amorphous La2Si2O7 network, one H2 molecule, lowest-energy interstitial site of one cell, centre 2.7 Å from the nearest pristine host atom, shortest contact with the host H···O 2.48 Å; r²SCAN+rVV10 (remark: not checked against measurements; a learned potential made the glass); solution energy E_sol (gas-phase reference, negative = bound) -0.12 eV; ZPE correction to the solution energy 0.10 eV
amorphous Al3O3N network, one Ne atom, lowest-energy interstitial site of one cell, centre 2.24 Å from the nearest pristine host atom, shortest contact with the host Ne···O 2.38 Å; r²SCAN on r²SCAN+rVV10 geometries (remark: not checked against measurements; a learned potential made the glass); solution energy E_sol (gas-phase reference, negative = bound) 0.97 eV
WSi2 (I4/mmm, #139), Bi dopant on a W site, rich limits from the elemental reference phases or the onset of spontaneous vacancy formation, neglecting secondary compound phases; PBEsol on r²SCAN geometries (remark: not checked against measurements; may not be converged with the cell's size); dissolution energy of Bi from bulk Bi (W-rich) 7.64 eV; dissolution energy of Bi from bulk Bi (Si-rich) 6.30 eV
additional W atom in porous low-k organosilicate (SiCOH) containing two CH3 groups for every three Si, charge state q = +1, electron chemical potential at midgap, average over the cells' most stable sites; DD-PBE0 on r²SCAN geometries (remark: not checked against measurements; the glass is a bond-switching model; this method may prefer other sites); solution energy relative to a free tungsten atom -2.13 eV
Ti2AlC (P63/mmc), Bi on Al's site; optB86b-vdW on r²SCAN geometries (remark: not checked against measurements); dissolution energy of Bi with elemental bulk Bi and Al as reference states -0.20 eV
W2C (P-31m, #162), Bi dopant on a C site, lowest-energy inequivalent site; optB86b-vdW on r²SCAN geometries (remark: not checked against measurements); dissolution energy of Bi with bulk Bi and diamond as reference states 9.04 eV
interstitial Ni in amorphous Ni55W45, starting positions at the largest voids, after relaxation, mean over sites; r2SCAN (remark: not checked against measurements; a learned potential made the glass); formation energy in the Ni-rich limit (bulk Ni reference) 0.20 eV
RuTi (Pm-3m), Cr on Ti's site; RPBE on r²SCAN geometries (remark: not checked against measurements); dissolution energy of Cr with elemental bulk Cr and Ti as reference states 1.92 eV